Simulation summary

Crystal, Symmetry, Functional, a [Å], Lattice constant b [Å], Length of lattice vector c [Å], Crystal density [g cm⁻³], Mean nearest-neighbor separation [Å], Conventional-cell β [°]
Cu2InSe2S, #9, r2SCAN, 6.888, 11.83, 6.842, 5.473, 2.346, 109.9